Computed values

[transition-state theory on ωB97M-V//r2SCAN+rVV10] methylated amorphous SiO2 as a model for SiOCH, with 2.8 Si–CH3 nm⁻² and 1.4 OH nm⁻², reaction O-H* + SiMe2(nOct)(NMe2) → O-SiMe2(nOct)* + HNMe2 (SiMe2(nOct)(NMe2) = (dimethylamino)dimethyl(octyl)silane), 2.90 nm² cell, gas at 10 Pa (remark: r2SCAN+rVV10 missed its lab check on sticking probabilities; one patch of a glass that a learned potential made; the slab may have a lower form): lg(r_net / s⁻¹) per site, competing pathways excluded, T = 150 °C = 0.0, lg(r_net / s⁻¹) per site, competing pathways excluded, T = 250 °C = -1.0, lg(r_net / s⁻¹) per site, competing pathways excluded, T = 350 °C = -1.7, lg(r_net / s⁻¹) per site, competing pathways excluded, T = 450 °C = -2.2